Calculated properties

Calculations on Ge_Al (next to 4 P) in rhombohedral Ga₃Al₂P₃Sb₂ (space group #160) (25% Ge) with DFT (PBEsol) yield a density of electronic states g(E) within roughly 0.4 eV on either side of the Fermi level of 0.109 states/eV per atom.
With DFT (PBEsol), we obtain for a neutral Ge vacancy in Mg2FeRh4Ge (space group P4/mmm) (32-atom cell) a density of electronic states g(E) within roughly 0.4 eV on either side of the Fermi level of 0.504 states/eV per atom, a spin polarisation of the electronic states near the Fermi level of 15.67 %, a total magnetic moment per cell of 16.92 Bohr magnetons and a largest local magnetic moment (spin contribution) of 3.243 Bohr magnetons.
Calculations on the (110) surface of beta-PtO2 (space group Pnnm) (6.4 Å film) with hybrid DFT (HSE06) yield a calculated direct band gap of 0.746 eV.
With PBEsol+DMFT, we obtain for a (010) slab of monoclinic CoMnS₃ (space group #11) (6.5 Å film) a maximum long-time d-shell magnetic moment in the paramagnetic phase of 1.410 Bohr magnetons, a highest instantaneous on-site magnetic moment of the d electrons of 2.337 Bohr magnetons and a mass enhancement factor of 2.019.
With vdW-DF, we obtain for cubic Rb₂AgRhCl₆ (space group #225) an electron effective mass m* of 0.44 m_e.
With DFT (r2SCAN), we obtain for orthorhombic SrCaGa₂ (space group #38) (remark: doubtful: it includes the strain energy of another functional's geometry) an E_form of -0.47 eV/atom.
With rVV10, we obtain for v_Te⁰ in rhombohedral Ti₂SbTe₂ (space group #166) (35-atom cell, from the pure elements) a formation energy E_f of 2.42 eV.
With OFR2, we obtain for tetragonal NiCu₂Zn₃ (space group #123) (remark: doubtful: it includes the strain energy of another functional's geometry) an E_form of -0.14 eV/atom.
With r2SCAN+rVV10, we obtain for P_As in tetragonal Fe₂NiAs (space group #139) (1 in 9) a density of electronic states g(E) within roughly 0.4 eV on either side of the Fermi level of 0.408 states/eV per atom, a spin polarisation of the electronic states near the Fermi level of -15.01 %, a total magnetic moment per cell of 53.1 Bohr magnetons and a largest local magnetic moment (spin contribution) of 2.865 Bohr magnetons.
With MS2, we obtain for the (100) surface of PbCd4Te5 (space group Imm2) (9.2 Å film) an ionization energy of 5.10 eV.
Calculations on Ba6IrO2 (space group C2/m) with hybrid DFT (HSE06) yield a density of electronic states g(E) within roughly 0.2 eV on either side of the Fermi level of 0.580 states/eV per atom.
With r2SCAN+rVV10, we obtain for a sheet of CuClI (space group C2/m) (2 layers) (remark: doubtful) an electron work function of 5.86 eV.
With RS-DDH, we obtain for Ge_O (site 2 of 3) in orthorhombic aluminum tetraoxycarbide (Al₄CO₄) (space group #36) (1 in 16) a calculated occupied-unoccupied gap of 1.498 eV.
With r2SCAN+SOC, we obtain for LaPtBN (space group P4/nmm) a density of electronic states g(E) within roughly 0.4 eV on either side of the Fermi level of 0.281 states/eV per atom.
Calculations on B substituting for Zn (site 2 of 2) in CdZn2Te3 (space group C2221) (1 in 8) with DFT-LDA (remark: doubtful) yield a total magnetic moment per cell of 0.000 Bohr magnetons and a largest local magnetic moment (spin contribution) of 0.000 Bohr magnetons.
With GAM, we obtain for a slab cut parallel to the (110) plane of CaLaZnIn (about 8 Å thick) a density of electronic states g(E) within roughly 0.2 eV on either side of the Fermi level of 0.729 states/eV per atom.